DFT results

At the B3LYP-D4/C-PCM with 12 explicit outer waters level, aqueous [Zn(CH2N5)(OH)(H2O)3] (trigonal bipyramidal, singlet, ligand bound by 1 ring N; ligand, in any protonation state: 5-aminotetrazolate) shows a ⟨r(Zn–N_ring)⟩ of 2.056 angstrom, a d$_{avg}$(Zn–OH) of 1.954 angstrom, an average Zn–OH₂ bond length of 2.173 angstrom, a number of hydrogen bonds accepted from the solute by outer-shell water molecules of 7 and a no. of H-bonds accepted from outer H₂O of 6.